Computed values

Within r²SCAN, Co3O2F4 (space group P4_2/mnm) is found to have an atomic volume of 10.6 Å³ per atom.
GeRu2O7 (space group Pnna) was studied in r2SCAN+rVV10, where its density ρ equals 6.37 g cm⁻³, its E_compound − E_competing phases equals 47 meV per atom and its atomization energy per atom equals 5.02 eV per atom.
ScAgC (space group I4/mmm) was studied in r²SCAN, where its density ρ equals 5.44 g cm⁻³, its E_compound − E_competing phases equals 296 meV per atom, its atomization energy per atom equals 4.94 eV per atom and its density of states at the Fermi level equals 0.17 per eV per atom.
VCuLi2O4 (space group Imma) was studied in r2SCAN+U, where its volume expansion on Li insertion, relative to the empty host equals 2.2 %, its average voltage for complete lithium deintercalation equals 3.75 V, its average binding energy per Li atom equals 3.75 eV and its decomposition energy after full lithium extraction (negative if stable) equals 255 meV per atom.